First-principles data

- interstitial hydrogen near the interfaces of SiO2 on the polar basal faces of 4H-SiC, 0.3 Å into the amorphous SiO2 from interface 2, the C face, (000-1), of 4H-SiC against SiO2, bonded to 1 C + 1 Si at charge +1, bonded to 1 Si at charge -1: TASK (remark: one site in one model; shallow levels aren't counted; its depth differs with its charge) stable charge state q at E_F = E_V (4H-SiC) 1 e, stable charge q for a Fermi energy at the 4H-SiC conduction-band edge -1 e